First-principles data

LaVSn (space group P4/nmm, No. 129)
functional: r²SCAN
formation energy: -0.5 eV per atom

HfMnAl5 (space group P4/mmm, No. 123)
functional: r²SCAN
volume: 17 Å³ per atom

MgIrPtIn (space group F-43m)
functional: r²SCAN
mean Bader charge (Mg): 1.64 e
mean Bader charge (Ir): -1.27 e
mean Bader charge (Pt): -1.21 e
mean Bader charge (In): 0.84 e

C13H12N2O4S2 (space group P-1)
functional: r2SCAN+SOC
valence spin splitting: 0.00 meV
valence spin splitting coefficient α: 0.00 eV Å
conduction spin splitting: 0.00 meV
conduction spin splitting coefficient α: 0.00 eV Å

HfGa2Al (space group I4/mmm, No. 139)
functional: r²SCAN
colour CIELAB (L*): 78
colour CIELAB (a*): 0.00
colour CIELAB (b*): -8
colour CIELAB (C*): 8

Sc3Sb (space group Pmmn, No. 59)
functional: r²SCAN
resistivity times mean free path along worst axis: 62.6 ×10⁻¹⁶ Ω m²

Sr2Ir3PdGe4 (space group P-4m2, No. 115)
functional: r²SCAN
interband ε2 (0.5 eV): 79
interband ε2 (0.75 eV): 58
interband ε2 (1 eV): 39
interband ε2 (1.25 eV): 35
interband ε2 (1.5 eV): 26
interband ε2 (2 eV): 11

VCrNiPt (space group Pmmm, No. 47)
functional: r²SCAN
site moments (V): -1.36 μB
site moments (Cr): 2.65 μB
site moments (Ni): 0.15 μB
site moments (Pt): 0.06 μB